When rhodium substituting for zirconium in monoclinic ZrO2 in #14 (charge 0, spin 1/2, about C1 symmetry, nucleus: Zr with 7 O at 2.06 to 2.28 Å, 3.41 Å from the atom with the most spin) is calculated with HSE06 (remark: hardly checked against measurements for such a metal; the isotropic part lacks core polarization), the ⁹¹Zr dipolar hyperfine term T (A∥ = a_iso + 2T) is -0.84 MHz.